Calculated properties

At the r2SCAN on r2SCAN+rVV10 geometries level, a C atom (bonded to 3 H and C; 4.3 Å above the adsorbate-free surface's top heavy atom) of intact adsorbed tBuCOOH on bare (100) face of TiN (adsorbate coverage of 0.86 per nm²) (remark: at best metastable, as a reacted form is lower; the hole is probably overscreened in this small cell; a charge-transfer final state, so the main line may lie higher) shows a Bader charge on C in the core-hole state, including the charge of the hole of -1.18 e and a number of electrons gained by the adsorbate on core-hole formation from Bader analysis, which overestimates the charge transfer of 0.65.

According to DFT-r2SCAN, As migration by the interstitial mechanism in β-Ga2O3 [C2/m] (path: the lowest for long-range travel along one line, charge +3) (remark: a rival form or path lies close; not checked against measurements) has a lowest principal value of the elastic dipole difference, saddle point minus orientation-averaged ground state (positive = expansive) of -16.5 eV, a second-largest eigenvalue of the migration dipole tensor P_sad − ⟨P_gs⟩, ground state averaged over its orientations, positive sign for dilation of -13.9 eV and a highest principal value of the activation elastic dipole tensor (saddle point minus orientation-averaged ground state, positive for expansion) of 11.5 eV.

At the TASK on r2SCAN geometries level, β-Ga2O3 (C2/m) with Zr on 8.33% of the Ga sites (3.2×10²¹ cm⁻³) (periodic array of neutral dopants, site beside 6 O, at the undoped r2SCAN lattice, no spin-orbit coupling) (remark: not checked against measurements; dopant states pin the Fermi level, so the carrier count is an estimate) shows a root-mean-square matrix element for electron scattering by dopants, multiplied by the cell volume, at wavevector transfer 0.87 Å⁻¹ and 1.74 eV from the band edge of 29 eV Å³.

According to r2SCAN+rVV10, an unsupported (011) nanosheet comprising 8 cationic layers of orthorhombic Pca21-HfO2 (polar axis c, with 1 × (O²⁻ added on the positive face and O²⁻ taken off on the negative face) per 37 Å² cell) (remark: the same calculation in HSE06 missed its lab check; it may have no barrier to the lower form; only metastable; the k-mesh can miss a band edge) has a bulk-referenced ionization potential of the positively polarized surface of 7.36 eV and an ionisation energy from the bulk band edge (polarisation's negative face) of 5.68 eV.

According to r2SCAN+rVV10, the reaction Pt(MeCp)Me3 → C9H15Pt* + H* (dissociative adsorption) on clean ruthenium (0001) surface (slab model with a 1.01 nm² lateral cell) (remark: not checked against measurements) has a pre-reaction adsorption energy, negative when bound of -1.77 eV, an energy change on going from the separated reactants to the product of -2.39 eV and a reaction energy ΔE, separated reactants → product, at the most favorable site found of -2.52 eV.

According to B2GP-PLYP-D3(BJ)//ωB97X-D3(BJ), the gas-phase dissociative electron attachment e⁻ + InH2(SMe) → InH2 + SMe⁻ (remark: not checked against measurements) has a thermodynamic threshold energy at 0 K of 1.40 eV.

According to DFT-PBEsol, the step running along the [1-10] direction on the (110) facet of W [#229] (no reconstruction, monolayer-high, from the (9 9 -2) vicinal surface with 14.2 Å wide terraces) (remark: the same calculation in r2SCAN+rVV10 missed its lab check) has a step formation energy E_step per unit cell along the step of 1058 meV and a step line energy of 237.1 meV/Å.

According to DFT-r2SCAN, a Ga atom (neighbours O at 1.88, 1.92, 1.96 and 1.97 Å; H at 1.86 Å; nearest metal In at 3.01 Å; 1.86 Å from the defect) at an O vacancy holding one H (charge +1; as H on metal; the missing O was bonded to 3 In and 1 Ga; nearest metals Ga at 2.0 Å, In at 2.3 Å, In at 2.4 Å, In at 2.5 Å and In at 2.9 Å) in non-crystalline In–Ga–Zn oxide with [In]:[Ga]:[Zn] = 3:1:1 (remark: such values missed their lab check; a learned potential made the glass; the sign means little, as η is near 1) has a C_Q(⁷¹Ga) of -13.8 MHz and an electric field gradient asymmetry parameter of 0.94.

At the r2SCAN with spin–orbit coupling level, full-Heusler LiRhGa2 (structure optimized with r2SCAN) shows a mean Fermi velocity v_F of 9.47 ×10⁵ m/s.

At the optB88-vdW//rev-vdW-DF2 level, the bond scission of adsorbed OCHNCHO that gives OCHNCO* and H* on copper (111) (remark: the same calculation in rev-vdW-DF2 missed its lab check) shows an intrinsic activation energy of the surface step, from the adsorbed reactant of 1.55 eV.

According to r2SCAN+rVV10, an unsupported (011) nanosheet comprising 8 cationic layers of orthorhombic Pca21-ZrO2 (P ∥ c, 4 H2O(ads) per face and 1 H⁺ transferred (+ face → − face) per 38 Å² cell) (remark: not checked against measurements) has an average Bader charge per cation in cation layer 7 from the P+ surface of 2.68 e and an average Bader charge per cation in cation layer 8 from the P+ surface of 2.68 e.

According to harmonic transition-state theory on rev-vdW-DF2, the reaction CH2C(CH)N* + O* → CHC(CH)N* + OH* on the Mo(111) surface (remark: this method missed its lab check on barriers) has a base-10 logarithm of the per-site forward rate constant in s⁻¹ at 200 °C and unit coverages of -2.1, a base-10 logarithm of the per-site forward rate constant in s⁻¹ at 300 °C and unit coverages of 0.5, a base-10 logarithm of the per-site forward rate constant in s⁻¹ at 400 °C and unit coverages of 2.4 and a 300 °C reverse rate constant per site at unit coverages, log10(k/s⁻¹) of 3.7.

At the ωB97X-D3(BJ) level, gaseous HfMe(NMe2)⁺ (doublet, cation of: (dimethylamido)(methyl)hafnium) shows a q_Hirshfeld(Hf) of 0.96 e, a Hirshfeld charge on the CH₃ ligand of -0.06 e, a dimethylamido ligand charge (Hirshfeld) of 0.10 e, a Hirshfeld spin on Hf of 0.96, a Hirshfeld spin population on CH₃ of 0.03 and a sum of Hirshfeld atomic spin populations over the dimethylamido ligand of 0.01.

At the PBEsol ΔSCF on r2SCAN geometries level, a Ti atom (bonded to 3 O at 1.91 to 2.05 Å and 3 N at 1.97 to 2.21 Å; bonded to the added N; 0.9 Å outside the electrode's outer plane) at interstitial N (0.7 Å outside the electrode's outer plane) in a stack of monoclinic ZrO2(010) slab contacted on both sides by TiN(001), with a surplus of 5.5 O atoms nm⁻² (remark: atoms' shifts narrowly missed their lab check; one small model of the interface; includes a wider rearrangement of the stack) shows a Ti 2p3/2 core-electron binding energy (CEBE) from the Fermi level, with one-line calibration to experiment of 456.51 eV, a Ti 2p XPS chemical shift from the mean line of the electrode interior in the defect-free stack of 1.02 eV, a Ti 2p ΔBE (initial-state part, ref. mean BE inside the electrode without the defect) of 0.65 eV and a screening term of ΔBE(Ti 2p) vs. avg. BE inside the electrode without the defect of 0.37 eV.

At the PBEsol on r2SCAN+rVV10 geometries level, a shorted FeCAP made of (001)-oriented Pca21 Hf0.5Zr0.5O2 and W(110) electrodes (8 cation planes thick, ordered alloy, bcc W strained to fit the film, abrupt single-domain model, polarization counted from cubic fluorite, with 1/2 O removed and 1/2 F added for each outermost cation at its top interface, at the bottom electrode) (remark: the same calculation in r2SCAN+rVV10 missed its lab check; includes any change in the interface's bonding) shows an n-type Schottky barrier for P away from the electrode relative to P toward it of -0.21 eV.

According to DD-PBE0, one added water molecule (whole or as two hydroxyls) in amorphous InGaZnO4 (at a site beside a void where it rests at charge 0 as two hydroxyls, with O bonded to Ga at 1.87 Å, In at 2.23 Å, and O bonded to Zn at 1.99 Å, In at 2.12 Å, Fermi level at the conduction band minimum, against water vapour) (remark: a learned potential made the glass; not checked against measurements, and a related check on crystals missed; without dispersion; one site in one model) has a defect formation energy E^f[X^q] for q = 0 of -0.77 eV.